crystal, symmetry, system, method, remark, result
gas-phase reaction PH2(tBu) + HF → PH2F + isobutane, -, -, PBE0-D3(BJ), not checked against measurements; the barrier from the reactants' complex may be much higher, "Δ‡H (one step, 298 K, from separated reactants) 249.6 kJ mol⁻¹; single-step activation entropy from isolated reactants at T = 298 K, p = 1 bar -136 J/(mol K)"
gas-phase reaction e + Cu(NH₂) → Cu⁺ + NH₂ + 2e, -, -, ωB97M-V//ωB97X-D3(BJ), not checked against measurements, thermochemical threshold at 0 K 10.27 eV
HF-induced splitting of SiF₃-SnH₃ (SiGeSn model cluster) at its Si–Sn bond under aqueous conditions, -, "explicit solvation by 3 further H2O, 1 mol dm⁻³ etchant, by an associative mechanism", LC-ωPBE-D3(BJ)/SMD//B3LYP-D4, "this method missed its lab check; no saddle was found, so a constrained structure stands in for it", "TS3 free energy relative to the reactants at infinite separation (Si-O bond-forming step with H transfer, T = 25 °C) 72.2 kJ mol⁻¹"
Fe-substituted polar orthorhombic Hf₀.₅Zr₀.₅O₂ with Fe on 18.8% of cation sites and 4.69% of the O sites vacant to compensate it, -, "zero external stress, single Hf₁₃Zr₁₃Fe₆O₆₁ SQS cell, lowest-lying free (unconstrained) switching path found, 32-f.u. cell", r²SCAN+rVV10, the saddle is unconfirmed, volume per cation site (TS) 33.19 Å^3; computed band gap (at the transition state) 1.55 eV
Al-substituted polar orthorhombic Hf₀.₅Zr₀.₅O₂ with Al on 6.25% of cation sites and 1.56% of the O sites vacant to compensate it, -, "epitaxially strained to the (111) plane of the polar phase at +3% biaxial strain, in its own lowest-energy orientation, single Hf₁₅Zr₁₅Al₂O₆₃ SQS", r²SCAN+rVV10, the best-oriented polar phase is strongly distorted, effective coordination number around O 3.2; average bond distance of O to its bonded neighbors 2.118 Å
WSi2, I4/mmm, "free-standing 1.28 nm diameter [001] nanowire, 75 atoms per repeat, as W25Si50, 300 K, current along the wire", DFT (r2SCAN), not checked against measurements, ballistic conductance 8.89 G₀; Sharvin conductance per unit cross section G_Sh/A 0.533 ×10¹⁵ S/m²; area-normalized ballistic conductance relative to bulk 3.95; CRTA conductivity divided by the bulk value at identical τ 2.20
"clean strained Si(001)-(2×1), ε_∥ = −1.5%", -, "reaction C (adatom) + Si (top layer) → C (top layer) + Si (adatom) (an adatom's exchange into the top layer), periodic surface cell, 2.29 nm²", RPBE//r²SCAN+rVV10, not checked against measurements, E_act 0.93 eV; activation energy for the back reaction 1.43 eV
Sc-substituted wurtzite AlN (41.7% cation-site substitution), -, "(0001)-oriented film at +3% biaxial strain, single Al₂₈Sc₂₀N₄₈ special quasirandom structure", DFT (r2SCAN), not checked against measurements, piezoelectrically stiffened longitudinal sound velocity along the c axis 7.98 km/s
"the aqueous conversion of [Ge(C4H4O6)(OH)2(H2O)] (trigonal bipyramidal, singlet, ligand bound by 1 alcohol O and 1 carboxyl O, protonated at alcohol O and carboxyl O) to [Ge(C4H5O6)(OH)3] (tetrahedral, singlet, ligand bound by 1 alcohol O, protonated at alcohol O and carboxyl O ×2)", -, "balanced by liquid water; ligand, in any protonation state: L-tartrate", PBE0-D3(BJ)/SMD//B3LYP-D4 with no outer waters, not checked against measurements, change in standard Gibbs free energy at 25 °C 11.4 kJ mol⁻¹
low-density amorphous InGaZnO₄ (4.75 g/cm³), -, "O atom (neighbours Zn at 1.95 Å (which has 4 O), Zn at 2.00 Å (4 O), Zn at 2.05 Å (4 O), In at 2.06 Å (6 O)), quenched structure 3, no defects, broadening of 1 eV, energy axis shifted so the ZnO peak matches experiment", LAK with a full core hole on r²SCAN geometries, such values missed their lab check; a learned potential made the glass, rising-edge energy at 0.25 Mb in the O K-edge absorption spectrum 531.78 eV; centre of gravity of the oxygen K-edge X-ray absorption spectrum over 528–548 eV 538.76 eV; energy position of peak 1 of 5 in the O K-edge X-ray absorption near-edge structure 533.8 eV; O K-edge XAS peak position (peak 2 of 5) 537.3 eV; O K-edge XAS peak energy E_peak (3rd of 5) 540.1 eV; O K-edge XAS peak position (4th of 5 peaks) 543.1 eV
first intermediate in the aqueous cleavage of the Ge-Ge bond of Ge(SiH3)2(OH)-GeH3 (a cluster model of SiGe) by OH⁻, -, "3 further explicit waters, etchant at 1 mol/L, associative path; at this point: adduct", ωB97M-V/SMD//B3LYP-D4, -, Ge-Ge Wiberg bond order (bond to the leaving group) 0.96; IAO-derived charge of the germanium center 0.37 e; intrinsic atomic orbital (IAO) charge of the departing germanium 0.25 e
amorphous 1:3:2 indium-gallium-zinc oxide, -, "O atom (bonded to 1 In, 1 Ga and 2 Zn at 1.86 to 2.25 Å), defect-free quenched configuration #7", r²SCAN with semicore states, such values missed their lab check; a learned potential made the glass, ¹⁷O QCC (C_Q) 3.35 MHz